crystal & case & theory & remark & result \\
\hline
neutral Pd atom interacting with a neutral Cs atom in vacuum & lowest electronic state found, the interaction energy over the bare nuclei's repulsion & scalar-relativistic r2SCAN & not checked against measurements & φ(r = 0.35 Å) 0.0889; φ(r = 0.4 Å) 0.0706; φ(r = 0.45 Å) 0.0575; φ(r = 0.5 Å) 0.0474; φ(r = 0.6 Å) 0.0321; φ(r = 0.7 Å) 0.0217 \\
neutral Re atom interacting with a neutral Hg atom in vacuum & lowest electronic state found, the interaction energy over the bare nuclei's repulsion & scalar-relativistic r2SCAN & not checked against measurements; lacks spin-orbit coupling, which matters here & φ(r = 2 Å) 0.000120; φ(r = 2.2 Å) 5.09e-05; φ(r = 2.4 Å) 1.71e-05; φ(r = 2.6 Å) 1.89e-06; φ(r = 2.8 Å) -4.3e-06 \\
an isolated pair of neutral Sn and I atoms & lowest electronic state found, the interaction energy over the bare nuclei's repulsion & scalar-relativistic r2SCAN & not checked against measurements & φ(r = 2.4 Å) -0.000155 \\
neutral Li atom interacting with a neutral Ni atom in vacuum & lowest electronic state found, the interaction energy over the bare nuclei's repulsion & scalar-relativistic r2SCAN & not checked against measurements & φ(r = 0.7 Å) 0.0340; φ(r = 0.8 Å) 0.0222; φ(r = 0.9 Å) 0.0144; φ(r = 1 Å) 0.00947; φ(r = 1.1 Å) 0.00633; φ(r = 1.2 Å) 0.00434 \\
neutral Li atom interacting with a neutral F atom in vacuum & lowest electronic state found, the interaction energy over the bare nuclei's repulsion & scalar-relativistic r2SCAN & not checked against measurements & φ(r = 0.05 Å) 0.733; φ(r = 0.07 Å) 0.660; φ(r = 0.1 Å) 0.572; φ(r = 0.125 Å) 0.509; φ(r = 0.15 Å) 0.452; φ(r = 0.2 Å) 0.355 \\
neutral Li atom interacting with a neutral Re atom in vacuum & lowest electronic state found, the interaction energy over the bare nuclei's repulsion & scalar-relativistic r2SCAN & not checked against measurements & φ(r = 0.125 Å) 0.362; φ(r = 0.15 Å) 0.310; φ(r = 0.2 Å) 0.228; φ(r = 0.25 Å) 0.173; φ(r = 0.3 Å) 0.136; φ(r = 0.35 Å) 0.108 \\
an isolated pair of neutral Ga and Ir atoms & lowest electronic state found, the interaction energy over the bare nuclei's repulsion & scalar-relativistic r2SCAN & not checked against measurements & φ(r = 0.35 Å) 0.0842; φ(r = 0.4 Å) 0.0654; φ(r = 0.45 Å) 0.0518; φ(r = 0.5 Å) 0.0414; φ(r = 0.6 Å) 0.0260; φ(r = 0.7 Å) 0.0166 \\
neutral Sr atom interacting with a neutral Tl atom in vacuum & lowest electronic state found, the interaction energy over the bare nuclei's repulsion & scalar-relativistic r2SCAN & not checked against measurements & φ(r = 0.8 Å) 0.0127; φ(r = 0.9 Å) 0.00881; φ(r = 1 Å) 0.00620 \\
neutral He atom interacting with a neutral Mo atom in vacuum & lowest electronic state found, the interaction energy over the bare nuclei's repulsion & scalar-relativistic r2SCAN & not checked against measurements & φ(r = 1.3 Å) 0.00666; φ(r = 1.4 Å) 0.00504; φ(r = 1.5 Å) 0.00371; φ(r = 1.6 Å) 0.00277; φ(r = 1.8 Å) 0.00163; φ(r = 2 Å) 0.00104 \\
neutral Ni atom interacting with a neutral Sb atom in vacuum & lowest electronic state found, the interaction energy over the bare nuclei's repulsion & scalar-relativistic r2SCAN & not checked against measurements & φ(r = 2.2 Å) -0.000219 \\
neutral Ar atom interacting with a neutral Ta atom in vacuum & lowest electronic state found, the interaction energy over the bare nuclei's repulsion & scalar-relativistic r2SCAN & not checked against measurements; lacks spin-orbit coupling, which matters here & φ(r = 2.8 Å) 2.54e-05; φ(r = 3 Å) 1.61e-05; φ(r = 3.25 Å) 8.85e-06; φ(r = 3.5 Å) 4.3e-06 \\
neutral Ar atom interacting with a neutral W atom in vacuum & lowest electronic state found, the interaction energy over the bare nuclei's repulsion & scalar-relativistic r2SCAN & not checked against measurements & φ(r = 0.7 Å) 0.0214; φ(r = 0.8 Å) 0.0149; φ(r = 0.9 Å) 0.0104 \\
neutral La atom interacting with a neutral Lu atom in vacuum & lowest electronic state found, the interaction energy over the bare nuclei's repulsion & scalar-relativistic r2SCAN & not checked against measurements; r2SCAN's free La atom has a configuration that isn't the lowest in CCSD(T) & φ(r = 1.8 Å) 0.000282; φ(r = 2 Å) 0.000105; φ(r = 2.2 Å) 6.91e-06; φ(r = 2.4 Å) -4.38e-05; φ(r = 2.6 Å) -7.39e-05 \\
neutral Na atom interacting with a neutral Ir atom in vacuum & lowest electronic state found, the interaction energy over the bare nuclei's repulsion & scalar-relativistic r2SCAN & not checked against measurements & φ(r = 0.25 Å) 0.165; φ(r = 0.3 Å) 0.126; φ(r = 0.35 Å) 0.0987; φ(r = 0.4 Å) 0.0786; φ(r = 0.45 Å) 0.0633; φ(r = 0.5 Å) 0.0511 \\
an isolated pair of neutral He and Tl atoms & lowest electronic state found, the interaction energy over the bare nuclei's repulsion & scalar-relativistic r2SCAN & not checked against measurements; lacks spin-orbit coupling, which matters here & φ(r = 0.6 Å) 0.0421; φ(r = 0.7 Å) 0.0300; φ(r = 0.8 Å) 0.0218; φ(r = 0.9 Å) 0.0160; φ(r = 1 Å) 0.0117; φ(r = 1.1 Å) 0.00857 \\
neutral Se atom interacting with a neutral Lu atom in vacuum & lowest electronic state found, the interaction energy over the bare nuclei's repulsion & scalar-relativistic r2SCAN & not checked against measurements & φ(r = 1.4 Å) 0.00130; φ(r = 1.5 Å) 0.000866; φ(r = 1.6 Å) 0.000536; φ(r = 1.8 Å) 8.97e-05; φ(r = 2 Å) -0.000162; φ(r = 2.2 Å) -0.000291 \\
neutral Na atom interacting with a neutral Nb atom in vacuum & lowest electronic state found, the interaction energy over the bare nuclei's repulsion & scalar-relativistic r2SCAN & not checked against measurements & φ(r = 1.1 Å) 0.00975; φ(r = 1.2 Å) 0.00711; φ(r = 1.3 Å) 0.00513; φ(r = 1.4 Å) 0.00369; φ(r = 1.5 Å) 0.00266; φ(r = 1.6 Å) 0.00194 \\
neutral N atom interacting with a neutral Al atom in vacuum & lowest electronic state found, the interaction energy over the bare nuclei's repulsion & scalar-relativistic r2SCAN & not checked against measurements & φ(r = 0.07 Å) 0.629; φ(r = 0.1 Å) 0.533; φ(r = 0.125 Å) 0.468; φ(r = 0.15 Å) 0.415; φ(r = 0.2 Å) 0.335; φ(r = 0.25 Å) 0.275 \\
neutral Ti atom interacting with a neutral Tl atom in vacuum & lowest electronic state found, the interaction energy over the bare nuclei's repulsion & scalar-relativistic r2SCAN & not checked against measurements; r2SCAN's free Ti atom has a configuration that isn't the lowest in CCSD(T); lacks spin-orbit coupling, which matters here & φ(r = 1.6 Å) 0.00105; φ(r = 1.8 Å) 0.000511; φ(r = 2 Å) 0.000190; φ(r = 2.2 Å) 9.19e-06; φ(r = 2.4 Å) -8.41e-05 \\
neutral Te atom interacting with a neutral Os atom in vacuum & lowest electronic state found, the interaction energy over the bare nuclei's repulsion & scalar-relativistic r2SCAN & not checked against measurements; lacks spin-orbit coupling, which matters here & φ(r = 2 Å) -1.66e-05; φ(r = 2.2 Å) -0.000111 \\
neutral Li atom interacting with a neutral Cs atom in vacuum & lowest electronic state found, the interaction energy over the bare nuclei's repulsion & scalar-relativistic r2SCAN & not checked against measurements & φ(r = 0.1 Å) 0.460; φ(r = 0.125 Å) 0.398; φ(r = 0.15 Å) 0.350; φ(r = 0.2 Å) 0.276; φ(r = 0.25 Å) 0.219; φ(r = 0.3 Å) 0.174 \\
neutral Ca atom interacting with a neutral Fe atom in vacuum & lowest electronic state found, the interaction energy over the bare nuclei's repulsion & scalar-relativistic r2SCAN & not checked against measurements & φ(r = 1.1 Å) 0.00527; φ(r = 1.2 Å) 0.00346; φ(r = 1.3 Å) 0.00222; φ(r = 1.4 Å) 0.00137; φ(r = 1.5 Å) 0.000784; φ(r = 1.6 Å) 0.000431 \\
neutral Ar atom interacting with a neutral Cs atom in vacuum & lowest electronic state found, the interaction energy over the bare nuclei's repulsion & scalar-relativistic r2SCAN & not checked against measurements & φ(r = 1.2 Å) 0.00802; φ(r = 1.3 Å) 0.00621; φ(r = 1.4 Å) 0.00487; φ(r = 1.5 Å) 0.00383; φ(r = 1.6 Å) 0.00301; φ(r = 1.8 Å) 0.00185 \\
neutral H atom interacting with a neutral Sr atom in vacuum & lowest electronic state found, the interaction energy over the bare nuclei's repulsion & scalar-relativistic r2SCAN & not checked against measurements & φ(r = 0.6 Å) 0.0717; φ(r = 0.7 Å) 0.0521; φ(r = 0.8 Å) 0.0385; φ(r = 0.9 Å) 0.0285; φ(r = 1 Å) 0.0209; φ(r = 1.1 Å) 0.0150 \\